First-principles data

Q: What does DFT (LDA) give for tetragonal (P42/nmc) ZrO2 with Si on 3.12% of the cation sites and uncompensated vacancies on 1.56% of the O sites (stress-free, one quasi-random Zr31SiO63 cell) (remark: the same calculation in r2SCAN+rVV10 missed its lab check)?
A: The average clamped static dielectric constant is 33.2, the lowest principal low-frequency permittivity at constant strain, electronic plus ionic is 26.6, the intermediate principal static dielectric constant at constant strain is 35.3 and the largest principal static relative permittivity ε^S is 37.8.

Task: estimate the r²SCAN+rVV10 result for polar orthorhombic (Pca21) HfO2 with Nd on 6.25% of the cation sites and compensating vacancies on 1.56% of the O sites ((001) film at +2% biaxial strain, one quasi-random Hf30Nd2O63 cell, single domain, axis 1 the long one and 3 along the polarization as counted from fluorite) (remark: not checked against measurements).
Answer: elastic constant C44 86 GPa, elastic constant C55 63 GPa and elastic constant C66 100 GPa

Q: What does PBEsol on r²SCAN geometries give for vacancy-mediated tungsten diffusion in molybdenum mononitride (MoN) in Pnma, #62 (on the Mo site, paired with a V_Mo, axes b < c < a) (remark: not checked against measurements; the perfect host can distort, which makes this less sure; activation energies built on it missed their lab check)?
A: The migration energy along [100] is 3.14 eV, the upper limit on the migration energy for diffusion in all three dimensions is 3.31 eV and the peak energy of the highest impurity–vacancy exchange step, measured from the most strongly bound impurity–vacancy pair is 2.70 eV.

Task: estimate the ωB97M-V/C-PCM//B3LYP-D4 result for the oxidation of the Si–Ge bond in Si(OSiH3)3-GeH3 (a cluster model of native-oxide-covered SiGe) by aqueous peracetic acid (with 3 extra water molecules treated explicitly, 1 mol L⁻¹ etchant, oxidation via a multistep mechanism) (remark: this method missed its lab check; ωB97M-V's barriers for Ge and SiGe are far above those from measured etch rates).
Answer: maximum Gibbs energy rise from the reactants or any minimum to a later transition state at 25 °C 100.9 kJ/mol and log10 of the Eyring rate constant per bond (s⁻¹) at 25 °C and 1 M etchant -4.9

Task: estimate the vdW-DF2 result for CoCp(CO)2 adsorbed on bare Ni(111) (adsorbed without dissociation, 1.20/nm²).
Answer: shortest C_ads–Ni_surf bond distance 1.90 Å

Task: estimate the HSE06 (relaxed in HSE06) result for substitutional N at the O site in a-InGaZnO with In:Ga:Zn = 2:3:1 (first shell of the O site before the defect is introduced: Ga at 1.83 Å, In at 2.01 and 2.33 Å) (remark: a learned potential made the glass; not checked against measurements, and a related check on crystals missed; one site in one model).
Answer: donor ionization energy (+/0) 1.30 eV, (0/-) level's depth below the conduction band minimum 1.05 eV, (+/-) level relative to the valence band maximum 1.72 eV, (+/0) level relative to the valence band maximum 1.59 eV and acceptor ionization energy (0/-) 1.85 eV

Task: estimate the r²SCAN ΔSCF on r²SCAN+rVV10 geometries result for an O atom (in CO; bonded to C) of reacted CO (inserted into a surface Si-N bond) on amorphous Si3N4 with NH2 and NH surface densities of 4.3 and 4.3 nm⁻², respectively (at a coverage of 0.86/nm²) (remark: its lab check passed, but had no case like this; one small patch, and a learned potential made the glass; the surface is metastable, as it has a lower form; other products may be lower).
Answer: O 1s binding energy (referenced to the vacuum level of the adsorbate-free surface, calibrated to one measured line) 534.82 eV

Q: What does RPBE on rescaled r²SCAN geometries give for a freestanding (0001) thin film (t = 1.75 nm) of molybdenum phosphide (MoP) in P-6m2, #187 (11 atomic planes, Mo termination on each side, ordered H adsorption on the top surface at 5.5 atoms nm⁻², [1-100] transport at 300 K) (remark: not checked against measurements)?
A: The ballistic electrical conductance per unit width with a rigid -0.2 eV shift of the Fermi level is 13.9 G₀/nm, the ballistic electrical conductance per unit width with a rigid -0.1 eV shift of the Fermi level is 12.7 G₀/nm, the ballistic electrical conductance per unit width with a rigid +0.1 eV shift of the Fermi level is 12.7 G₀/nm and the ballistic electrical conductance per unit width with a rigid +0.2 eV shift of the Fermi level is 13.3 G₀/nm.

Q: What does HSE06-D3(BJ)//r²SCAN+rVV10 with a ωB97M-V cluster correction give for the etch step (*Si)(*SiH)2SiH + HBr(g) → (*Si)(*SiH)SiHBr + *SiH2 (HBr breaking the Si-Si chain bond) on Si(110), with one H on each top Si atom (1.25 nm² cell) (remark: not checked against measurements)?
A: The adsorption energy E_ads before reaction (negative = exothermic) is -0.15 eV and the relative energy of the product (separated reactants = 0) is -0.05 eV.

Q: What does HSE06 on r²SCAN geometries give for a Ga atom (bonded to 5 O; to 6 O without the defect; 3.88 Å from the defect) at interstitial H (charge -1; as H on metal; nearest metals In at 1.8 Å, Zn at 2.0 Å, In at 2.8 Å, Ga at 2.9 Å and Zn at 3.2 Å) in a-InGaZnO (In:Ga:Zn = 1:3:2) (remark: such values missed their lab check; a learned potential made the glass; usually not the lowest form at this charge)?
A: The ⁷¹Ga quadrupole coupling C_Q (eQV_zz/h) is 20.3 MHz.

Task: estimate the PBE0-D3(BJ)//ωB97X-D3(BJ) result for the gas-phase dissociative ionization e⁻ + Zn(NHMe) → Zn⁺ + NHMe + 2 e⁻ (remark: not checked against measurements).
Answer: thermodynamic energy threshold E_thr at 0 K 9.95 eV

Task: estimate the HSE06-D3//r²SCAN+rVV10 result for hydroxylated monoclinic ZrO2(-111) with 2.3 terminal OH, 2.3 bridging OH and 2.3 H2O per nm², with SiCl4 adsorbed (adsorbed without dissociation, 0.75/nm²) (remark: not checked against measurements; at best metastable, as a reacted form is lower in r2SCAN+rVV10; a bond of the surface opens).
Answer: electronic adsorption energy ΔE_ads, exothermic negative -1.72 eV

Task: estimate the transition-state theory on ωB97M(2)//PBE0-D3(BJ) with Lindemann falloff result for the gas-phase reaction SiI3OCH3 → SiIOCH3 + I2 (remark: the same calculation in ωB97M-V missed its lab check on main-group rates; the program warned about an electronic state).
Answer: log10 of the rate constant in s⁻¹ at 300 °C in 100 Pa of N2 -14.8

Task: estimate the rev-vdW-DF2 result for the loss of one H atom from adsorbed CH3C(O)CHCHC(CC)CC to the Ru(10-11) surface, leaving CH2C(O)CHCHC(CC)CC* and H* (remark: the barrier may be far too high, as the path may not begin at the reactant's lowest pose).
Answer: length of the breaking C-H bond in the transition state 1.41 Å, abs(ν_imag) at the TS, rigid slab 792 cm⁻¹, net QTAIM charge on the adsorbate in the transition state -2.12 e and zero-point energy correction to the forward activation energy -0.15 eV

Task: estimate the B2GP-PLYP-D3(BJ)//ωB97X-D3(BJ) result for the gas-phase dissociative ionization e⁻ + SiF3(NEt2) → SiF2(NEt2) + F⁺ + 2 e⁻ (remark: not checked against measurements).
Answer: thermodynamic energy threshold E_thr at 0 K 24.30 eV

Q: What does transition-state theory on rev-vdW-DF2//r²SCAN+rVV10 (no better than guessing on published processes) give for the initial uptake of MoO2Cl2 after the inhibitor 3-hexyne (100 Pa; a layer with a one-molecule gap in each cell wherever it stays) on bare Mo(110) vs. hydroxylated m-ZrO2(-111), σ(μ-OH) = 4.5 nm⁻² (p_precursor = 10 Pa) (remark: this method missed its lab check on sticking probabilities; first steps on ideal surfaces, not a film's selectivity; this approach missed its lab check on selectivity; uptake on Mo(110) may be too high; uptake on ZrO2 is rough)?
A: The decadic logarithm of the uptake rate ratio r(Mo(110))/r(ZrO2) at 250 °C is 0.0, the decadic logarithm of the uptake rate ratio r(Mo(110))/r(ZrO2) at 400 °C is 0.0 and the decadic logarithm of the uptake rate ratio r(Mo(110))/r(ZrO2) at 550 °C is 0.0.